Computed values

Formula, Space group, Case, Method, Remark, Density of states within about 0.4 eV of the Fermi level [states/eV per atom]
Fr2AgF6, Fm-3m, "neutral Fr vacancy, 36-atom cell", r²SCAN, "doubtful: the average over energy may be far from the value at the Fermi level itself, and can even change the other way", 0.626
Rh3Ru11, P3m1, "Cu_Rh (site 2 of 3), Cu doping level: 11.1%", HISS, doubtful: the differences between the cells may be largely numerical noise or rounding, 0.670